crystal; symmetry; case; functional; unit cell dimension a [Å]; c lattice constant [Å]; density ρ [g/cm^3]; mean NN distance [Å]; min. Zn–1NN distance [Å]; distance from Zn to its farthest first-shell neighbor [Å]
silver zinc phosphate; No. 82; biaxial ε∥ = -0.8%, (001) plane; DFT (r2SCAN); 5.100; 7.612; 4.500; 1.718; 1.943; 1.943